DFT results

Crystal & Symmetry & Theory & Remark & Bulk modulus K [GPa] \\
\hline
Ta12RhAuSb2 (tantalum rhodium gold antimonide) & Pmm2 & SevenNet-l3i5 (machine-learned potential) & - & 196 \\
HfZn3Ga3 intermetallic & R-3m & HSE & - & 81 \\
Ni2CuAl2 intermetallic & R3m & GGA-PBEsol & - & 154 \\
TiAgCuAl intermetallic & P4mm & PET-OMAD-S (machine-learned potential) & - & 119 \\
Ba2ZnAsSb & P2_1/m & MACE-MPA-0 (machine-learned potential) & - & 28 \\
Na2ZrTeO6 & R-3 & SevenNet-l3i5+D3(BJ) (machine-learned potential) & - & 133 \\
InGa3AlP5 (indium gallium aluminum phosphide) & Imm2 & GGA-PBEsol & - & 81 \\
Ta3W5 intermetallic & R32 & PET-OMAD-S (machine-learned potential) & - & 258 \\
Ta2WAu intermetallic & Ama2 & EAM (force field) & - & 223 \\
Pd8AuIn2 intermetallic & C2/m & PET-MAD-S 1.6 (machine-learned potential) & - & 140 \\
CoPdNi3 intermetallic & R3m & MACE-MPA-0 (machine-learned potential) & - & 199 \\
Zr5Ru & P4/mmm & PET-OMAD-S (machine-learned potential) & - & 99 \\
Ca3PBrCl2 & P4/mmm & PET-OMAD-S (machine-learned potential) & - & 44 \\
Ba2Mn2AlIn5 intermetallic & I4/mmm & PET-OMat-S (machine-learned potential) & not the ground state & 49 \\
Pd8Ag intermetallic & I4/mmm & PET-OMAD-S (machine-learned potential) & - & 186 \\
Ti4ZnGa11 intermetallic & P4mm & SevenNet-l3i5 (machine-learned potential) & - & 103 \\
La4NiPdN4 (lanthanum nickel palladium nitride) & Cmmm & GGA-PBEsol & - & 122 \\
ScVFe2 intermetallic & P4/mmm & PET-OMat-S (machine-learned potential) & - & 154 \\
Pt7Cu5 intermetallic & C2/m & MEAM (force field) & - & 208 \\
Ca5Ag & P4/mmm & PET-OMAD-S (machine-learned potential) & - & 21 \\
Eu2Zn4Si3Ge & Amm2 & GGA-PBEsol & - & 78 \\
In2AlGaP2As2 & P2 & HSE & - & 70 \\
AlB2PAs2 & Imm2 & GGA-PBEsol & - & 116 \\
ZrNbSn & I4/mmm & MACE-MPA-0 (machine-learned potential) & - & 137 \\
La4YSn3 intermetallic & I4/mcm & GGA-PBEsol & - & 56 \\
Mg5SeS3Te & Cm & PET-OMAD-S (machine-learned potential) & - & 64 \\
Y2Ag2Sn intermetallic & P4/mbm & GGA-PBEsol & - & 79 \\
Ni4Al2Si5Ge & P1 & SevenNet-l3i5 (machine-learned potential) & - & 144 \\
Cd2Zn5S5Se2 & R3m & GGA-PBEsol & - & 68 \\
Mn2Au3Al & P4mm & GGA-PBEsol & - & 127 \\
La4GaSb (lanthanum gallium antimonide) & C2/c & GGA-PBEsol & - & 46 \\
PbCd3Se2Te2 & Amm2 & PET-OMat-S (machine-learned potential) & - & 32 \\